When tetragonal V₄NbB₄ (I4/m, tetragonal) is calculated with PET-OMat-S (machine-learned potential), the Voigt–Reuss–Hill shear modulus is 130.6 GPa, the E_Hill is 319.5 GPa, the C11 is 444.8 GPa, the C12 is 86.80 GPa, the C13 is 46.96 GPa and the C33 is 478.1 GPa.
We ran MACE-MPA-0 (machine-learned potential) on hexagonal KCuS (P6₃/mmc, hexagonal) and found that its Voigt–Reuss–Hill shear modulus is 22.37 GPa, its E_Hill is 55.69 GPa, its C11 is 93.48 GPa, its C12 is 33.67 GPa, its C13 is 12.59 GPa and its C33 is 48.09 GPa.
When tetragonal HfPt₂Au (P4/mmm, tetragonal) is calculated with MACE-MPA-0 (machine-learned potential), the Voigt–Reuss–Hill shear modulus is 72.08 GPa, the E_Hill is 194.9 GPa, the C11 is 294.5 GPa, the C12 is 180.8 GPa, the C13 is 177.5 GPa and the C33 is 316.9 GPa.
When ZrSiSe (P4/nmm) is calculated with GGA-PBEsol, the Voigt–Reuss–Hill shear modulus is 71.54 GPa, the E_Hill is 175.8 GPa, the C11 is 231.1 GPa, the C12 is 77.58 GPa, the C13 is 81.39 GPa and the C33 is 105.4 GPa.
We ran MACE-MPA-0 (machine-learned potential) on orthorhombic ordered Hf₀.₇₅Zr₀.₂₅N (Pmmm, orthorhombic) and found that its Voigt–Reuss–Hill shear modulus is 127.7 GPa, its E_Hill is 331.2 GPa, its ν_VRH is 0.297, its longitudinal wave speed cL in a polycrystal is 6.066 km s⁻¹, its transverse sound velocity vt of the polycrystalline aggregate is 3.261 km s⁻¹ and its Debye temperature from elastic constants is 476.1 K.
When orthorhombic Cu₂SiSe₃ (Cmc2₁, orthorhombic) is calculated with B3LYP, the Voigt–Reuss–Hill shear modulus is 29.09 GPa, the E_Hill is 74.19 GPa, the ν_VRH is 0.275, the longitudinal wave speed cL in a polycrystal is 4.384 km s⁻¹, the transverse sound velocity vt of the polycrystalline aggregate is 2.442 km s⁻¹ and the Debye temperature from elastic constants is 287.9 K.
We ran PET-OMAD-S (machine-learned potential) on orthorhombic SiSSe (I2₁2₁2₁, orthorhombic) and found that its Voigt–Reuss–Hill shear modulus is 18.03 GPa, its E_Hill is 43.46 GPa, its ν_VRH is 0.205, its longitudinal wave speed cL in a polycrystal is 3.861 km s⁻¹, its transverse sound velocity vt of the polycrystalline aggregate is 2.351 km s⁻¹ and its Debye temperature from elastic constants is 269.5 K.
When tetragonal TiNb₂Si₂ (P4/mbm, tetragonal) is calculated with PET-MAD-S 1.6 (machine-learned potential), the Voigt–Reuss–Hill shear modulus is 111.6 GPa, the E_Hill is 271.4 GPa, the C11 is 305.9 GPa, the C12 is 86.44 GPa, the C13 is 90.19 GPa and the C33 is 288.5 GPa.
When cubic HfRuCu₄ (F-43m, cubic) is calculated with PET-OMat-S (machine-learned potential), the Voigt–Reuss–Hill shear modulus is 64.46 GPa, the E_Hill is 171.9 GPa, the C11 is 273.7 GPa, the C12 is 120.8 GPa, the C44 is 57.52 GPa and the ν_VRH is 0.333.
When orthorhombic GaPO₄ (C222₁, orthorhombic) is calculated with GGA-PBEsol, the Voigt–Reuss–Hill shear modulus is 23.88 GPa, the E_Hill is 48.71 GPa, the ν_VRH is 0.020, the longitudinal wave speed cL in a polycrystal is 3.906 km s⁻¹ and the transverse sound velocity vt of the polycrystalline aggregate is 2.734 km s⁻¹.
We ran MACE-MPA-0 (machine-learned potential) on tetragonal Ca₄AsSe₂Cl (I4/mmm, tetragonal) and found that its Voigt–Reuss–Hill shear modulus is 28.54 GPa, its E_Hill is 70.44 GPa, its C11 is 104.4 GPa, its C12 is 22.20 GPa, its C13 is 19.15 GPa and its C33 is 73.63 GPa.
We ran GGA-PBEsol on cubic Ca₂TiGeO₆ (Fm-3m, cubic) and found that its Voigt–Reuss–Hill shear modulus is 116.0 GPa, its E_Hill is 289.9 GPa, its C11 is 349.5 GPa, its C12 is 114.8 GPa and its C44 is 115.1 GPa.
When rhombohedral MgAl₂SnO₆ (R3, rhombohedral) is calculated with rigid-ion Morse (force field), the Voigt–Reuss–Hill shear modulus is 95.04 GPa, the E_Hill is 245.7 GPa, the C11 is 374.8 GPa, the C12 is 153.9 GPa, the C13 is 107.0 GPa and the C33 is 311.3 GPa.
When trigonal MgZn₂SeTe₂ (P3m1, trigonal) is calculated with PET-MAD-S 1.6 (machine-learned potential), the Voigt–Reuss–Hill shear modulus is 19.89 GPa, the E_Hill is 51.93 GPa, the C11 is 75.25 GPa, the C12 is 28.67 GPa, the C13 is 26.37 GPa and the C33 is 87.74 GPa.
We ran SevenNet-l3i5 (machine-learned potential) on tetragonal CaZrCu₂ (P4/mmm, tetragonal) and found that its Voigt–Reuss–Hill shear modulus is 27.93 GPa, its E_Hill is 74.73 GPa, its C11 is 101.2 GPa, its C12 is 66.23 GPa, its C13 is 60.11 GPa and its C33 is 117.2 GPa.
We ran MACE-MPA-0 (machine-learned potential) on cubic ZrRh₂ (Fd-3m, cubic) and found that its Voigt–Reuss–Hill shear modulus is 63.30 GPa, its E_Hill is 169.0 GPa, its C11 is 235.9 GPa, its C12 is 138.3 GPa, its C44 is 75.35 GPa and its ν_VRH is 0.335.